Simulation summary

[DFT (r2SCAN)] La5Ni2Si3 (space group No. 176): average surface energy γ_avg of the Wulff particle = 0.89 J/m^2, relative area of the most exposed facet family in the Wulff construction = 48 %, flatness of the minimum-surface-energy crystal shape = 1, elongation of the Wulff shape = 1.31, Wadell sphericity of the Wulff polyhedron = 0.94, E_f of a 5 nm nanoparticle = -0.476 eV per atom
[r²SCAN+rVV10] BaGaC3 (space group P6/mmm): average surface energy γ_avg of the Wulff particle = 1.17 J/m^2, relative area of the most exposed facet family in the Wulff construction = 43 %, flatness of the minimum-surface-energy crystal shape = 2.38, elongation of the Wulff shape = 1, Wadell sphericity of the Wulff polyhedron = 0.84, E_f of a 5 nm nanoparticle = -0.138 eV per atom
[DFT (r2SCAN)] K2Y4(CN2)7 (space group No. 12): average surface energy γ_avg of the Wulff particle = 0.41 J/m^2, relative area of the most exposed facet family in the Wulff construction = 52 %, flatness of the minimum-surface-energy crystal shape = 2.13, elongation of the Wulff shape = 1.63, Wadell sphericity of the Wulff polyhedron = 0.75, E_f of a 5 nm nanoparticle = -0.806 eV per atom
[r²SCAN+U] RaNiO3 (space group No. 194): average surface energy γ_avg of the Wulff particle = 0.87 J/m^2, relative area of the most exposed facet family in the Wulff construction = 68 %, flatness of the minimum-surface-energy crystal shape = 1, elongation of the Wulff shape = 2.53, Wadell sphericity of the Wulff polyhedron = 0.84, E_f of a 5 nm nanoparticle = -1.707 eV per atom
[DFT (r2SCAN)] HfO2 (space group P42/nmc): average surface energy γ_avg of the Wulff particle = 1.34 J/m^2, relative area of the most exposed facet family in the Wulff construction = 43 %, flatness of the minimum-surface-energy crystal shape = 1.25, elongation of the Wulff shape = 1, Wadell sphericity of the Wulff polyhedron = 0.91, E_f of a 5 nm nanoparticle = -3.632 eV per atom
[DFT (r2SCAN)] NaY3Si4 (space group No. 59): average surface energy γ_avg of the Wulff particle = 0.54 J/m^2, relative area of the most exposed facet family in the Wulff construction = 64 %, flatness of the minimum-surface-energy crystal shape = 3.38, elongation of the Wulff shape = 1.26, Wadell sphericity of the Wulff polyhedron = 0.68, E_f of a 5 nm nanoparticle = -0.552 eV per atom
[DFT (r2SCAN)] TiO2-II (space group No. 60): average surface energy γ_avg of the Wulff particle = 1.10 J/m^2, relative area of the most exposed facet family in the Wulff construction = 54 %, flatness of the minimum-surface-energy crystal shape = 1.09, elongation of the Wulff shape = 1.07, Wadell sphericity of the Wulff polyhedron = 0.94, E_f of a 5 nm nanoparticle = -3.230 eV per atom; vs observed: TiO2 (rutile, P42/mnm): mean surface energy = 2.2 J/m² (anhydrous surface)
[r²SCAN+rVV10] Sc4SnSe3 (space group I4/mmm): average surface energy γ_avg of the Wulff particle = 0.69 J/m^2, flatness of the minimum-surface-energy crystal shape = 1, elongation of the Wulff shape = 1.09, Wadell sphericity of the Wulff polyhedron = 0.81, E_f of a 5 nm nanoparticle = -1.421 eV per atom
[DFT (r2SCAN)] Ba7Ru8O32 (space group No. 1): average surface energy γ_avg of the Wulff particle = 0.28 J/m^2, relative area of the most exposed facet family in the Wulff construction = 28 %, flatness of the minimum-surface-energy crystal shape = 1.25, elongation of the Wulff shape = 1.31, Wadell sphericity of the Wulff polyhedron = 0.87, E_f of a 5 nm nanoparticle = -1.637 eV per atom
[r²SCAN+rVV10] ZnSi5P (space group No. 164): average surface energy γ_avg of the Wulff particle = 0.71 J/m^2, relative area of the most exposed facet family in the Wulff construction = 68 %, flatness of the minimum-surface-energy crystal shape = 3.82, elongation of the Wulff shape = 1, Wadell sphericity of the Wulff polyhedron = 0.68, E_f of a 5 nm nanoparticle = 0.082 eV per atom
[DFT (r2SCAN)] SrZrTiTaN4 (space group No. 160): average surface energy γ_avg of the Wulff particle = 1.09 J/m^2, relative area of the most exposed facet family in the Wulff construction = 80 %, flatness of the minimum-surface-energy crystal shape = 1.16, elongation of the Wulff shape = 1, Wadell sphericity of the Wulff polyhedron = 0.84, E_f of a 5 nm nanoparticle = -1.401 eV per atom
[DFT (r2SCAN)] PbO2 (space group No. 10): average surface energy γ_avg of the Wulff particle = 0.46 J/m^2, relative area of the most exposed facet family in the Wulff construction = 53 %, flatness of the minimum-surface-energy crystal shape = 1.9, elongation of the Wulff shape = 1.58, Wadell sphericity of the Wulff polyhedron = 0.75, E_f of a 5 nm nanoparticle = -0.827 eV per atom
[r²SCAN+D4] TiAsTe4 (space group Cm): average surface energy γ_avg of the Wulff particle = 0.26 J/m^2, relative area of the most exposed facet family in the Wulff construction = 37 %, flatness of the minimum-surface-energy crystal shape = 1.66, elongation of the Wulff shape = 1.42, Wadell sphericity of the Wulff polyhedron = 0.83, E_f of a 5 nm nanoparticle = -0.322 eV per atom
[DFT (r2SCAN)] MgIn2N2 (space group P63/mmc): average surface energy γ_avg of the Wulff particle = 1.31 J/m^2, relative area of the most exposed facet family in the Wulff construction = 52 %, flatness of the minimum-surface-energy crystal shape = 1, elongation of the Wulff shape = 1.43, Wadell sphericity of the Wulff polyhedron = 0.93, E_f of a 5 nm nanoparticle = -0.203 eV per atom
[r²SCAN+rVV10] Ca2Th2AsSe3 (space group No. 139), face: (0 0 1): average surface energy γ_avg of the Wulff particle = 0.82 J/m^2, flatness of the minimum-surface-energy crystal shape = 1.06, elongation of the Wulff shape = 1, E_f of a 5 nm nanoparticle = -1.716 eV per atom, area fraction of {001} facets in the Wulff shape = 35 %
[DFT (r2SCAN)] CsIrO3 (space group No. 194): average surface energy γ_avg of the Wulff particle = 0.28 J/m^2, relative area of the most exposed facet family in the Wulff construction = 83 %, flatness of the minimum-surface-energy crystal shape = 1, elongation of the Wulff shape = 4.03, E_f of a 5 nm nanoparticle = -1.137 eV per atom